compound, case, method, remark, result
the 180° domain wall on (110) in tetragonal BaTiO3, at -0.5% biaxial strain across the polar axis, HSE06 on r2SCAN+rVV10 geometries, not checked against measurements; the cell's two walls may interact; may not be converged with the cell's length, areal energy barrier for rigid domain-wall motion by one step 37.2 mJ/m²
180° wall between polar domains on the (101̄0) plane of wurtzite BN, "IDB* (zigzag) inversion domain wall, biaxial strain -4% normal to the polar axis", r2SCAN meta-GGA, not checked against measurements; the path didn't fully converge, areal energy barrier for rigid domain-wall motion by one step 1752.5 mJ/m²
the 180° domain wall on (010) in polar orthorhombic (Pca21) ZrO2, "with the tetragonal pattern kept and the polar layers in register, at +2% biaxial strain across the polar axis", r2SCAN meta-GGA, not checked against measurements; the step's two ends differ, "E_m of the whole wall for one step, with O retained in its cation tetrahedron 22.1 mJ/m²"
180° ferroelectric domain wall on (110) in tetragonal PbTiO₃, -, HSE06 on r2SCAN+rVV10 geometries, not checked against measurements; may not be converged with the cell's length, areal energy barrier for rigid domain-wall motion by one step 140.1 mJ/m²